Simulation summary

β-Si3N4(0001) with 6.0 NH2 and 6.0 NH per nm², etch step (*N)2TiF2 + HF(g) → (*N)TiF3 + *NH (HF breaking the Ti-N back bond; once the site has reacted with 1 HF; Ti in place of the reacting Si atom; the site also has a dative bond to *NH2), 1.50 nm² cell
functional: r²SCAN+rVV10
remark: a lower adsorbed state, with the proton already passed, may exist
ZPE correction to the reactant adsorption energy: 0.07 eV